First-principles data

the lithium rhenium sulfide Li2ReS3 (space group R-3c, no. 167) was studied in DFT (PBEsol), where its crystal density equals 5.720 g/cm³, its average distance from each atom to its closest neighbor equals 2.411 angstrom, its unit-cell parameter a equals 5.998 angstrom, its lattice constant c equals 16.56 angstrom and its mean bond length between the S site and its 6 nearest neighbours equals 2.432 angstrom.

Within hybrid DFT (HSE06), Hg2MgSTe2 (space group I-4m2, no. 119) (ε_biax = -1% in the (110) plane) is found to have a calculated E_g of 0.98 eV.

Within DFT (r2SCAN), Nb2C (space group P-3m1) is found to have an E_f of -0.62 eV per atom. Experimentally, Nb2C (phase not stated) has a formation enthalpy of -45.4 kcal/mol (298 K).

Within DFT (r2SCAN), the iron palladium sulfide FePdS2 (space group P-6m2, no. 187) (lattice parameters set to VPdS2 values) is found to have a stiffness matrix element C12 of 49.04 GPa, a stiffness matrix element C13 of 51.10 GPa, a stiffness matrix element C33 of 344.5 GPa, a stiffness matrix element C44 of 29.81 GPa, a maximum atom-resolved spin moment of 2.603 μ_B and a ν_VRH of 0.294.

the Sr-Sc-Ag-Ga compound SrScAg2Ga2 (space group P-3m1, no. 164) was studied in optB88-vdW, where its E_f equals -0.48 eV per atom.

Within hybrid DFT (HSE06), GaB2N2P (space group P3m1, no. 156) (remark: doubtful: it includes the strain energy of another functional's geometry) is found to have an E_f of -0.36 eV per atom.

A sheet of Ge2Bi2Se5 (+0.5% biaxial strain in its plane) was studied in hybrid DFT (HSE06), where its ionization energy equals 5.91 eV.

the Mo-Co-Pd-Pt compound Mo5CoPd3Pt (space group Pmm2, no. 25) (lattice parameters set to Cu5CoPd3Pt values) was studied in hybrid DFT (HSE06), where its calculated E_g equals 0.00 eV.

Within hybrid DFT (HSE06), Al2B4SbPAs4 (space group Cm) is found to have a unit-cell parameter a of 6.297 angstrom, a length of lattice vector b of 10.86 angstrom, a lattice constant c of 6.293 angstrom, a crystal density of 4.542 g/cm³, an average distance from each atom to its closest neighbor of 2.121 angstrom and a β angle of the conventional unit cell of 110.9 °.

Cu2In2Te3S (space group C2, no. 5) (under uniaxial strain of +1.6% in the [001] direction) was studied in DFT (PBEsol) (remark: doubtful: the gap is so narrow that the bands may be crossed or inverted), where its calculated smallest direct gap equals 0.101 eV.

Within BEEF-vdW, Pb2Zn2Se3Te (space group P3m1) is found to have a CBM effective mass of 0.66 m_e.

the Co-Pt-Pd compound CoPt2Pd (space group P4/mmm, no. 123) (moments aligned in the same direction) was studied in WC, where its maximum atom-resolved spin moment equals 2.071 μ_B.